A (001) film of MgAs2 (about 8 Å thick, with Sb for the outermost As) was studied in HSE06, where its electron affinity equals 3.27 eV.
Within r2SCAN, Pb_As (site 2 of 2) in Nb4AsP3 (space group Pm, #6) (1 in 4) is found to have an energy of substitution of 3.52 eV.
Li_Mg in Mg2Pt9Sb (space group P4/mmm, #123) (1 in 8) was studied in optPBE-vdW, where its density of states N(E) averaged over approximately EF ± 0.4 eV equals 0.665 states/eV per atom.
The (100) surface of TiW2 (space group I4/mmm, #139) (11.0 Å film) was studied in r2SCAN+SOC, where its work function φ equals 3.93 eV.
A sheet of CrS2 (space group R3m) (1 layer) was studied in HISS, where its calculated minimum direct energy gap equals 1.138 eV and its hole eff. mass (directional harmonic avg.) equals 0.511 m0.
A neutral Pt-on-Ni antisite (next to 4 Co, 4 Ni and 4 Pt) in Co3Pt2Ni3 (space group P-4m2) (32-atom cell, from the pure elements) was studied in r2SCAN, where its E_f equals -0.04 eV.
Within PET-OMat-S+D3(BJ) (machine-learned potential), Sb_Te (site 5 of 5) in Bi4STe5 (space group P1, #1) (1 in 15) is found to have an energy of substitution of 0.75 eV.
Zr4AuGe (space group P4/mcc) was studied in PBEsol, where its formation energy from the elements equals -0.58 eV/atom.
Within PBEsol, the (100) surface of YRh2Zn4 (space group P42/mnm, #136) (14.7 Å film) is found to have a work function φ of 4.19 eV.
Within WC, a neutral In-on-P antisite (site 7 of 7) in In5Al3P7Sb (space group Pm) (32-atom cell, from the pure elements) (remark: doubtful: it includes the strain energy of another functional's geometry) is found to have an E_f of 2.32 eV.
F substituting for O (next to 1 Zn) in Sr2CoZnO2Se2 (space group Cm) (1 in 8) was studied in r2SCAN, where its energy of substitution equals -0.48 eV.
The (110) surface of HfH2Se2 (space group C2/m, #12) (13.2 Å film) was studied in PBEsol, where its ionisation energy equals 6.20 eV.
Within r2SCAN, V_Au⁰ (site 1 of 4) in Pt2PdAu9 (space group P4/mmm, #123) (24-atom cell) is found to have a density of states N(E) averaged over approximately EF ± 0.4 eV of 0.433 states/eV per atom.
The (11-20) surface of CaRu2O6 (space group P-31m) (5.2 Å film) was studied in PBEsol, where its ionisation energy equals 4.67 eV.
A neutral Sr vacancy (site 1 of 3) in Sr3Gd4O9 (space group R3) (32-atom cell) was studied in r2SCAN, where its total spin magnetic moment of the cell equals 54 μB and its largest on-site spin moment equals 6.920 μB.
The (101) surface of cupric sulfate (space group P-42c, #112) (7.9 Å film) was studied in HSE06, where its ionisation energy equals 9.13 eV.
Mn2Fe2PdNi5 (space group Pmmm) was studied in r2SCAN, where its Poisson's ratio (Voigt–Reuss–Hill average) equals 0.320, its speed of sound (longitudinal, polycrystalline) equals 5.585 km s⁻¹, its isotropic aggregate VS equals 2.876 km s⁻¹ and its θD from the mean sound velocity equals 419.4 K.
Within HSE06, Sn_Nb in TaNbC2 (space group P-6m2, #187) (1 in 8) (remark: doubtful) is found to have a density of states N(E) averaged over approximately EF ± 0.4 eV of 0.275 states/eV per atom.
The (11-20) surface of ScInS2 (space group P63/mmc) (3.7 Å film) was studied in r2SCAN+SOC (remark: doubtful: it includes the strain energy of another functional's geometry), where its surface energy σ equals 0.46 J/m2.
A neutral Ga-on-Sc antisite in ScRuGa (space group P-62m) (27-atom cell, from the pure elements) was studied in PBEsol, where its E_f equals 1.58 eV.
Within r2SCAN, V_Zn⁰ in Ag4Zn2Al (space group Cmmm, #65) (28-atom cell) (remark: doubtful) is found to have a density of states N(E) averaged over approximately EF ± 0.4 eV of 0.284 states/eV per atom.
Co2PtAl4 (space group C2/m) was studied in r2SCAN, where its lattice constant a equals 7.074 Å, its cell length b equals 4.078 Å, its cell parameter along the c axis equals 6.929 Å, its density equals 7.436 g/cm³, its mean NN distance equals 2.426 Å and its Co–neighbour distance averaged over the 11 closest atoms equals 2.579 Å.
Ga_Al in a sheet of AlAsSiS (1 in 12) was studied in HSE06 (remark: doubtful), where its electron affinity equals 3.72 eV.
V_Ga⁰ (site 2 of 3) in Ga7P6As (space group R3, #146) (28-atom cell) was studied in OFR2 (remark: doubtful: a missing or small moment may come from starting with too little spin, or none), where its calculated energy separation between the highest filled and lowest empty states equals 0.000 eV.